First-principles data

- Ti6Ga2N (P-3m1), (10-10) surface: r²SCAN work function φ 4.24 eV
- ThRuSi2 (P21/m), (013) surface: r²SCAN work function φ 3.81 eV